First-principles data

With HSE06 on r2SCAN geometries, we obtain for GaAlAs2 (P-4m2) with Se on 3.12% of the As sites (6.8×10²⁰ cm⁻³) (ordered alloy, periodic array of neutral dopants, at the undoped r2SCAN lattice, no spin-orbit coupling) (remark: not checked against measurements) a VBM energy of the doped crystal relative to the pristine VBM, after alignment at the host cores of -0.068 eV, a Bloch character retained by the valence band edge of 98 %, a Se character of the VBM of 1.5 %, an energy shift of the bottom of the conduction band on doping, with the cores of the host atoms lined up of -0.088 eV, an unfolded weight at the conduction band edge E_c of 95 % and a projection of the CBM state onto Se of 2.2 %.